Calculated properties

## Ti2V2Ni [I4/mmm]
DFT-r2SCAN results
magnitude of e²qQ/h at the V site: 3.32 MHz
highest ν_NQR(V): 0.711 MHz
electric field gradient Vzz at Ni: -2.53 ×10²¹ V/m²
electric field gradient asymmetry η at the nickel nucleus: 0.51
magnitude of e²qQ/h at the Ni site: 9.91 MHz
highest ν_NQR(Ni): 5.16 MHz

## orthorhombic MgPd₂Ga₅ [Immm]
DFT-r2SCAN results
magnitude of e²qQ/h at the Pd site: 83.7 MHz
highest ν_NQR(Pd): 22.8 MHz

## tetragonal CoRuSe₂ [P4̄m2]
r2SCAN+rVV10 results
magnitude of e²qQ/h at the Ru site: 8.55 MHz
highest ν_NQR(Ru): 2.56 MHz
electric field gradient Vzz at Se: -7.55 ×10²¹ V/m²
electric field gradient asymmetry η at the selenium nucleus: 0.12

## monoclinic CsMgInAs₂ [C2/m]
r2SCAN+rVV10 results
magnitude of e²qQ/h at the Mg site: 4.47 MHz
highest ν_NQR(Mg): 1.30 MHz
electric field gradient Vzz at In: 9.77 ×10²¹ V/m²
electric field gradient asymmetry η at the indium nucleus: 0.57
magnitude of e²qQ/h at the In site: 182 MHz
highest ν_NQR(In): 29.6 MHz

## orthorhombic CoSbTe [Pmn2₁]
DFT-r2SCAN results
magnitude of e²qQ/h at the Sb site: 393 MHz
highest ν_NQR(Sb): 118 MHz
electric field gradient Vzz at Te: 14.4 ×10²¹ V/m²
electric field gradient asymmetry η at the tellurium nucleus: 0.92

## Sc5PdGa2 [I4/mcm]
DFT-r2SCAN results
magnitude of e²qQ/h at the Ga site: 15.0 MHz
highest ν_NQR(Ga): 8.62 MHz

## tetragonal ZrTaRu₂ [P4/mmm]
DFT-r2SCAN results
magnitude of e²qQ/h at the Ta site: 129 MHz
highest ν_NQR(Ta): 27.7 MHz
electric field gradient Vzz at Ru: 3.08 ×10²¹ V/m²
electric field gradient asymmetry η at the ruthenium nucleus: 0.40
magnitude of e²qQ/h at the Ru site: 34.3 MHz
highest ν_NQR(Ru): 10.0 MHz

## tetragonal ZrCo₄Zn₈ [I4/mmm]
DFT-r2SCAN results
magnitude of e²qQ/h at the Co site: 19.2 MHz
highest ν_NQR(Co): 4.04 MHz

## tetragonal Sr₂MgAl₃Ge₄ [P4̄m2]
DFT-r2SCAN results
magnitude of e²qQ/h at the Mg site: 0.836 MHz
highest ν_NQR(Mg): 0.251 MHz

## orthorhombic BaSrInGa [Amm2]
DFT-r2SCAN results
magnitude of e²qQ/h at the Sr site: 13.5 MHz
highest ν_NQR(Sr): 2.24 MHz
electric field gradient Vzz at In: 9.24 ×10²¹ V/m²
electric field gradient asymmetry η at the indium nucleus: 0.07
magnitude of e²qQ/h at the In site: 173 MHz
highest ν_NQR(In): 28.7 MHz

## tetragonal Hf₂Ru₃In [P4/mmm]
DFT-r2SCAN results
magnitude of e²qQ/h at the In site: 76.2 MHz
highest ν_NQR(In): 12.7 MHz

## orthorhombic LaBSe₃ [Pna2₁]
DFT-r2SCAN results
magnitude of e²qQ/h at the B site: 2.31 MHz
highest ν_NQR(B): 1.16 MHz